Computed values

r2SCAN+rVV10 predicts that Zn3Ru8Te19 (Pmn21) (remark: without LO-TO splitting) has a highest zone-center phonon frequency of 270 cm-1.
r²SCAN gives the (221) surface of Co3Pt (Pm-3m) a surface energy of 2.27 J/m2.
rev-vdW-DF2 predicts that monoclinic Bi₂C₃O₉ (Cm, no. 8) has a net magnetic moment of 0.00 μB/atom.
r²SCAN gives cubic Ti₄Hg₃BaO₁₂ (Im-3, no. 204) a volume of 11.7 Å³/atom.
r2SCAN+U gives triclinic V₂Cu₅O₈ (P-1, no. 2) (temperature: 300) a share of the heat-carrying phonons' scattering that is by four-phonon collisions at 300 K by the Boltzmann equation in r2SCAN+U of 24.5 % and a free path beyond which half of the heat is carried at 300 K by the Boltzmann equation in r2SCAN+U of 8.6 nm.
r2SCAN, of the electrons alone, at long wavelengths predicts that cation-ordered orthorhombic TiZnN₂ has a birefringence of 0.091 and a refractive index of 2.691.
Boltzmann equation in PET-MAD, on a structure that the potential relaxed and DFT didn't gives cubic Pt₃SrS₄ (Pm-3n, no. 223) (temperature: 300) a share of the lattice thermal conductivity that is tunnelling between modes at 300 K by the Boltzmann equation in a learned potential of 19.02 %, a share of the heat-carrying phonons' scattering that is by four-phonon collisions at 300 K by the Boltzmann equation in a learned potential of 23.2 %, a free path beyond which half of the heat is carried at 300 K by the Boltzmann equation in a learned potential of 4.3 nm, a lattice thermal conductivity along a at 300 K by the Boltzmann equation in a learned potential of 2.16 W/(m K), a lattice thermal conductivity along b at 300 K by the Boltzmann equation in a learned potential of 2.16 W/(m K) and a lattice thermal conductivity along c at 300 K by the Boltzmann equation in a learned potential of 2.16 W/(m K).
r²SCAN predicts that monoclinic Ir₂SrO₄(101) surface (P2₁/m, no. 11) has an ionization energy of 3.97 eV.
r2SCAN+rVV10 gives tetragonal ordered Cs₂Cd₀.₅Zn₀.₅Sn(101) surface (P4₂/m, no. 84) (remark: may be polar) a surface energy of 0.36 J/m2.
r2SCAN+rVV10 gives orthorhombic Zn₅(CN₂)₄(OH)F (Imm2, no. 44) a density of 3.40 g/cm³ and a cohesive energy of 4.65 eV/atom.
PBEsol predicts that tetragonal CoZnS₂(201) surface (P-4m2, no. 115) (remark: may be polar) has a surface energy of 0.72 J/m2.
HSE06 gives beta-PtI₂ (P2₁/c, no. 14) a calculated least direct gap of 2.19 eV.
r2SCAN+rVV10 predicts that cubic NiCoSc₂(221) surface (Fm-3m, no. 225) has a surface energy of 2.12 J/m2.
isotropic Eliashberg theory in r2SCAN predicts that monoclinic LiC₅ (C2/m, no. 12) (spin-orbit: if heavy) has a superconducting temperature by isotropic Eliashberg theory in r2SCAN, with any correction for spin-orbit coupling of 1.7 K.
r²SCAN predicts that orthorhombic NbTi₄N₃ (Cmcm, no. 63) has a density of 5.82 g/cm³, a cohesive energy of 6.44 eV/atom and a states at Fermi level of 0.548 per eV per atom.
r2SCAN+rVV10 gives In4Sb3As (P-43m) a shear modulus of 23 GPa and a Young's modulus of 60 GPa.
r2SCAN+U gives Cu2PdO2 (P2/m) a formation energy of -0.50 eV/atom.
r²SCAN gives monoclinic Ti₂Tl₆O₆S (C2/m, no. 12) a density of 6.91 g/cm³, an energy above competing phases of 15 meV/atom and a cohesive energy of 4.52 eV/atom.
r²SCAN predicts that rhombohedral Al₉Ni₃Dy(0001) surface (R32, no. 155) (alternative termination, non-spin-polarized) has a surface energy of 1.79 J/m2.
r²SCAN predicts that orthorhombic WNb₃(110) surface (Cmme, no. 67) has a work function of 3.93 eV.
r2SCAN+rVV10 predicts that CH (P63/mmc) has a density of 1.60 g/cm³, an energy above competing phases of 43 meV/atom and a cohesive energy of 5.14 eV/atom.
r²SCAN gives calcite-type GaBO₃ (temperature: 300, grain: 20) a lattice thermal conductivity in its best direction at 300 K by the Boltzmann equation in r2SCAN of 17.53 W/(m K), a mean lattice thermal conductivity with one isotope of each element at 300 K by the Boltzmann equation in r2SCAN of 17.45 W/(m K), a share of the heat-carrying phonons' scattering that is by four-phonon collisions at 300 K by the Boltzmann equation in r2SCAN of 2.9 %, a free path beyond which half of the heat is carried at 300 K by the Boltzmann equation in r2SCAN of 38.8 nm, a lattice thermal conductivity along a at 300 K by the Boltzmann equation in r2SCAN of 16.91 W/(m K) and a lattice thermal conductivity along b at 300 K by the Boltzmann equation in r2SCAN of 16.91 W/(m K).
r2SCAN+U gives trigonal WV₂O₆ (P321, no. 150) a shear modulus of 86 GPa and a Young's modulus of 225 GPa.
HSE06 predicts that ZnTiMoO6 (R3) has a volume of 11.8 Å³/atom.
r²SCAN gives monoclinic Pr₂K₄Se₂S₅ (P2, no. 3) a volume of 29.1 Å³/atom.
r²SCAN predicts that LaGeBO₅ stillwellite (P3₁, no. 144) has a lattice thermal conductivity in its best direction at 300 K by the Boltzmann equation in r2SCAN of 4.83 W/(m K) and a ratio of the lattice thermal conductivity to the linear expansion at 300 K in r2SCAN of 0.80 MW/m.
PBEsol predicts that cubic V₂Nb (Fd-3m, no. 227) has a calculated band gap of 0.00 eV.
Boltzmann equation in r2SCAN gives shandite SnInCo₃S₂ (temperature: 300) a mean lattice thermal conductivity in r2SCAN at 300 K of 5.5 W/(m K), a lattice thermal conductivity in its worst direction at 300 K by the Boltzmann equation in r2SCAN of 3.66 W/(m K), a ratio of the best direction's lattice thermal conductivity to the worst's at 300 K by the Boltzmann equation in r2SCAN of 1.75, a mean width of the phonons, as a share of their frequency, in r2SCAN at 300 K of 1.5 % and a share of the lattice thermal conductivity that is tunnelling between modes at 300 K by the Boltzmann equation in r2SCAN of 2.69 %.
HSE06+D3 gives monoclinic NF₇C (Pc, no. 7) a calculated least direct gap of 9.46 eV, a density of 1.85 g/cm³ and an energy above competing phases of 1 meV/atom.
r²SCAN gives monoclinic Ti₄Be₄Pb₂Sr₃O₁₇ (C2, no. 5) a net magnetic moment of 0.00 μB/atom.
r2SCAN+U with independent particles and HSE06's gap, at long wavelengths gives Rh2O3(II)-type Fe₂O₃ (gap: HSE06, wavelength: 193, thickness: 500) a long-wave refractive index by independent particles of 2.42 and a long-wave birefringence by independent particles of 0.110. When Fe2O3 (R-3c) is measured, the refractive index is 3.01 (at 589 nm, 298 K). When Fe2O3 (hematite, R-3c) is measured, the size of the birefringence is 0.28 (at 589 nm, approximate).
r²SCAN gives cubic SiO₂ (I-43m, no. 217) a shear modulus of 24 GPa and a Young's modulus of 51 GPa. In experiments on SiO2 (amorphous), the Young's modulus is 70 GPa (bulk). In experiments on SiO2 (amorphous, fused quartz), the shear modulus is 31.2 GPa (298 K).